Simulation summary

Compound, Space group, Case, experimental value, Functional, Result
ordered Hf0.75Zr0.25O2, Cmmm, 10 GPa, -, r2SCAN, distance from hafnium to the furthest atom in its first coordination sphere 2.163 Å; dilatation ΔV/V -3.353 %
A-type Y2O3, P-3m1, -, Y2O3 (Ia-3): band gap 5.6 eV (approximate value), GLLB-SC, calculated band-gap energy 7.57 eV
Sn4S7Te, R3m, -1% biaxial strain in the (0001) plane, -, HSE06, calculated band-gap energy 0.87 eV
AlGa3O6, Cm, +1% biaxial strain in the (010) plane, -, TPSS, hole effective mass (harmonic mean over directions) 3.304 m0